compound & space group & case & method & remark & result \\
\hline
theta-Al$_2$O$_3$ & No. 12 & Ga-Si pair (GaAl–SiAl), charge -1, C1 symmetry, local vibrational mode: the only one, mainly a stretch of O-Si & r2SCAN & - & modal KE fraction (O neighbour, 1.65 Å from defect Si) 0.73; kinetic energy distribution (KED) fraction for the Si atom in the defect 0.11; fractional contribution to the mode kinetic energy from an Al atom in the neighbourhood of the defect 0.08 \\
tetragonal GeO$_2$ & - & vacancy-H pair ($\mathrm{Vac_{O}}$–$\mathrm{H_{i}}$), charge +1, C2v symmetry, local vibrational mode: the 3rd highest of 3 & r2SCAN & the H fills the vacancy & kinetic energy distribution (KED) fraction for the H atom in the defect 0.94; polar angle θ of the displacement relative to c (defect H) 85 degrees \\
zinc-blende AlAs & F-43m & Si on Al's site next to Si on Al's site, charge 0, Cs symmetry, local vibrational mode: the 2nd highest of 6 found about its light atoms, in a phonon gap & r2SCAN & the defect has a further local mode, which wasn't calculated & modal KE fraction (As neighbour, 2.41 Å from defect Si) 0.02 \\
4H-SiC & No. 186 & C-O pair ($\mathrm{C_{i}}$–$\mathrm{O_{i}}$), 4H polytype, charge -1, Cs symmetry, local vibrational mode: the 5th highest of 5 found about its light atoms, in a phonon gap & r2SCAN & - & fraction of the mode's kinetic energy on a Si atom 1.83 Å from the defect's C atom (larger fraction of 2 such atoms) 0.03; kinetic energy fraction of the mode localized on the smaller contributor of the 2 Si neighbors at 1.83 Å from the defect C 0.03 \\